Formula; Symmetry; System; Theory; Remark; Ionisation energy [eV]
ordered In0.75Ga0.25Se0.75S0.25; -; two-dimensional (2D) nanosheet; PBE; doubtful; 5.88
BiSbSeTe2; -; point defect V_Te⁰ (next to 2 Bi and 1 Sb) in a sheet, supercell size: 20 atoms; PBE; doubtful; 4.88
CoNbO4; C2/m; (110) surface, 7.2 Å film; PBEsol; -; 5.82
tin(IV) oxide; -; thin (100)-oriented layer, roughly 7 angstroms thick; PBE; -; 7.99